DFT results

PBEsol+SOC predicts that orthorhombic CoIrAgCu (Pmm2) has a density of states within about 0.2 eV of the Fermi level of 1.147 states/eV per atom, a largest spin moment on one atom of 1.579 μB and a largest orbital moment on one atom, in size of 0.136 μB.

r2SCAN predicts that Ca4Ni4AlCd (Pmmm) (remark: doubtful) has a density of states within about 0.2 eV of the Fermi level of 0.477 states/eV per atom.

MS0 predicts that TiV2Cr (Fm-3m) has a density of states within about 0.2 eV of the Fermi level of 1.661 states/eV per atom and a mean Fermi velocity of 3.393 10⁵ m/s.

LAK gives Pb4Ge3Sn (Amm2) (at 1 GPa) a density of states within about 0.2 eV of the Fermi level of 0.210 states/eV per atom.

SCAN+rVV10 gives monoclinic Ge3Si3C2 (Pm) a density of states within about 0.2 eV of the Fermi level of 0.128 states/eV per atom.

optPBE-vdW predicts that tetragonal TaFeGa5 (P4/mmm) (biaxially strained by -2.25% in the (001) plane) (remark: doubtful: the k-mesh, or the interpolation on it, may be too coarse) has a density of states within about 0.2 eV of the Fermi level of 0.441 states/eV per atom.

r2SCAN gives tetragonal TaPt6Sn (P4/mmm) (biaxially strained by -1.5% in the (001) plane) a density of states within about 0.2 eV of the Fermi level of 0.507 states/eV per atom, an energy relative to the unstrained cell of 7.879 meV/atom and a mean in-plane stress, positive in tension of -5.391 GPa.

r2SCAN gives tetragonal Sc2TeS (P4/mmm) a density of states within about 0.2 eV of the Fermi level of 0.666 states/eV per atom, a mean Fermi velocity of 5.647 10⁵ m/s, a shear modulus (Hill average) of 39.13 GPa, a Young's modulus (Hill average) of 100.9 GPa, an elastic constant C11 of 132.2 GPa and an elastic constant C12 of 82.86 GPa.